DFT results

Task: estimate the PBE result for ordered Ga0.5Al0.5N (P3m1, no. 156).
Answer: energy relative to the Cm structure 3.15 meV/atom

Q: What does PBEsol give for VPtTe4 (P2/m) (at 2 GPa)?
A: The volume is 23.9 Å³ per atom.

Q: What does RPBE give for ordered Na0.5Li0.5LuO2 (I-4m2, no. 119) (remark: doubtful: it includes the strain energy of another functional's geometry)?
A: The energy of formation is -2.62 eV per atom.

Q: What does PBE give for Co9HoSi2 (I4_1/amd, no. 141)?
A: The energy of formation is -0.32 eV per atom.